DFT results

r2SCAN on HSE06 geometries gives a nearest-neighbor P_In–N_P pair in ZB indium phosphide (charge +1, spin 1/2, about C3v symmetry, nucleus: N with 3 In at 2.21 Å, part of the defect and with the most spin) (remark: this charge is never the stable one; in a test radical the isotropic part was over 25% off the all-electron value) an isotropic ¹⁴N hyperfine coupling a of 59.4 MHz and an axial ¹⁴N hyperfine coupling b (A∥ = a + 2b) of 36.8 MHz.

LAK on r2SCAN geometries predicts that SiGe:V (F-43m, N_V = 7.3×10²⁰ cm⁻³, 3.12% of Si sites) (ordered alloy supercell, periodic charge-neutral doping, pristine r2SCAN lattice constants, SOC not included) (remark: the same calculation in HSE06 missed its lab check; the mass is rough, as the band is strongly mixed) has an optical effective mass of the holes of 0.483 m_e and a unscreened plasma energy of 1.45 eV.

ωB97M-V//ωB97X-D3(BJ) predicts that the gas-phase protolysis GeH(OCH3)3 + CH3OH → Ge(OCH3)4 + H2 (remark: this method missed its lab check on activation energies) has an activation enthalpy at 298 K (from separated reactants, singlet path) of 131.5 kJ/mol.

PBEsol ΔSCF on r2SCAN+rVV10 geometries predicts that a C atom (bonded to 3 H and C) of intact adsorbed EtSH on bare α-Al2O3(1-102) (coverage 0.82 per nm²) (remark: its lab check passed, but had no case like this; at best metastable, as a reacted form is lower) has a core-level C 1s binding energy (from the vacuum level of the adsorbate-free surface, calibrated to one measured line) of 290.51 eV.

r2SCAN with HSE06 band edges predicts that P_O in monoclinic hafnium oxide (Wyckoff position 4e, coordinated by 3 Hf and 1 O at an average distance of 2.19 Å) (remark: this method missed its lab check) has a highest stable charge of 7 e.

HSE06 gives interstitial Si near the interface of Si4O5N2 on Si(001) (0.3 Å into amorphous Si4O5N2 from interface 1, bonded to 1 N + 3 Si at charge +2 and to 1 O + 2 Si at charge -2) (remark: one site in one model; one charge is only metastable; includes a wider rearrangement of the stack; a charge may be bound only by the small cell; this method missed its lab check; includes rebonding) a vertical level above valence band of Si (charge -1 to 0) of 0.96 eV, a relaxation energy after the vertical transition (charge -1 to 0) of 1.64 eV and a mass-weighted displacement ΔQ between the charge states (0/-1) of 15.5 amu^½ Å.

r2SCAN+rVV10 predicts that a neutral Zn atom on Ga's site in adsorbate-free GaAs(110) at an in-plane lattice strain of −3.0% (1.27 nm² slab cell) (remark: this method missed its lab check) has a segregation energy from the sixth atomic layer to the top atomic layer (negative if favourable) of 0.00 eV, a segregation energy from the sixth atomic layer to the second atomic layer (negative if favourable) of 0.00 eV, a segregation energy from the sixth atomic layer to the third atomic layer (negative if favourable) of 0.02 eV and a segregation energy from the sixth atomic layer to the fourth atomic layer (negative if favourable) of 0.00 eV.

DD-PBE0 + transition-state theory with r2SCAN prefactors gives O vacancy in amorphous In–Hf–Zn–O with a cation ratio In:Hf:Zn of 3:1:2 (per-site values, averaged) (remark: a learned potential made the glass; not checked against measurements; in r2SCAN it would probably ionise first at most sites; a larger cell would probably lower r2SCAN's barrier at most sites) a log10 of the lowest-barrier hop's rate per second (charge 0, the vacancy moves, at 100 °C) of -4.4, a log10 of the lowest-barrier hop's rate per second (charge 0, the vacancy moves, at 250 °C) of 0.8 and a log10 of the lowest-barrier hop's rate per second (charge 0, the vacancy moves, at 400 °C) of 3.6.

r2SCAN on r2SCAN+rVV10 geometries predicts that a free-standing (-111) film of 6 cation layers cut from monoclinic (P21/c) Hf0.5Zr0.5O2 (Hf and Zr in alternate planes, with 2 H2O taken up on each face, doped with 1 Si for Hf per 44 Å² cell, dopants in the outermost cation layer at the face with the higher vacuum level before doping) (remark: not checked against measurements; includes a lasting rearrangement of the host; sensitive to the arrangement of H) has a change on doping in the vacuum-level step (face with the higher vacuum level before doping minus face with the lower vacuum level before doping) of -0.30 eV.

r2SCAN ΔSCF on r2SCAN+rVV10 geometries predicts that a C atom (in a molecule with no bond to the surface; bonded to 3 H and S) of intact adsorbed MeSO3H on α-cristobalite SiO2(101) with 2.4 OSiMe3 and 2.4 OH per nm² (coverage 0.61 per nm²) (remark: not checked against measurements; one of several forms of this termination) has a core-level C 1s binding-energy shift (relative to C bonded to 3 H and S in gaseous MeSO3H) of -1.23 eV, an initial-state part of the C 1s shift (relative to C bonded to 3 H and S in gaseous MeSO3H) of -0.32 eV and a final-state (screening) part of the C 1s shift (relative to C bonded to 3 H and S in gaseous MeSO3H) of -0.91 eV.

r2SCAN+rVV10 on rev-vdW-DF2 geometries predicts that an ordered monolayer of the phosphonic acid C6H6F9O3P (R-PO(OH)2 → RPO3H* + ½ H2, R = 1H,1H,2H,2H-perfluorohexyl) on bare Pt(111) surface (coverage 2.5 molecules nm⁻², 1 per surface cell) (remark: not checked against measurements) has a reaction energy per molecule (from the uncoated surface and the gas, negative if favourable) of -1.53 eV and a work function of the uncoated surface of 5.83 eV.

r2SCAN predicts that an added Ag atom in a-LaAlO3 (Fermi level at the middle of the band gap) (remark: not checked against measurements; a learned potential made the glass) has a most stable charge state of 1 e.